DFT results

crystal; system; theory; remark; segregation energy ΔE_seg from a bulk Mo substitutional site (negative if bound) [eV]
Ti at the Σ11 (332)[1-10] symmetric tilt grain boundary in bcc Mo; substituting for Mo 2.5 Å from the boundary plane, one solute atom per 0.93 nm²; r2SCAN; this method missed its lab check; 0.18